Computed values

At the HSE06+D3(BJ) level, triclinic YAsSe4 (P-1, triclinic) (pressurized to 0.5 GPa) (remark: without LO-TO splitting) shows an ω_max(Γ) of 333 1/cm. At the DD-r2SCANH level, Cd2GeSiAs4 (I-4) shows a calculated bandgap energy of 0.9 eV. At the DFT (r2SCAN) level, rhombohedral In3GaP3Sb (R3m, rhombohedral) (uniaxial strain ∥ [1-100]: +3%) shows a mean atomic volume of 27 Å³ per atom. At the DFT (r2SCAN) level, rhombohedral FrCoF6 (R-3, rhombohedral) shows a formation energy of -2.1 eV atom⁻¹. At the DFT-PBEsol level, rhombohedral Pb4CdSTe4 (R-3m, rhombohedral) (uniaxial strain ∥ [1-100]: +1%) (remark: without LO-TO splitting) shows an ω_max(Γ) of 184 1/cm. According to MACE-MPA-0 (machine-learned potential), tetragonal InGa4P2As3 (I-4m2, tetragonal) has a mean atomic volume of 24 Å³ per atom. At the DFT-PBEsol level, monoclinic CsRb2Bi3Te2SSe3 (Cm, monoclinic) shows a Γ-point frequency of the computational cell's topmost phonon branch of 194.5 1/cm and a ΔE_mix vs. Cm Cs3Bi3Te2SSe3 and Cm Rb3Bi3Te2SSe3 of 1.423 meV/atom. At the PET-OMAD-S (machine-learned potential) level, cubic ordered Mg0.75Hg0.25S (P-43m, cubic) (ε = -2.25% along [001], all other strain components zero) shows a ΔE vs. the undeformed cell of 2.558 meV/atom and a uniaxial stress (tension positive) of -1.589 GPa.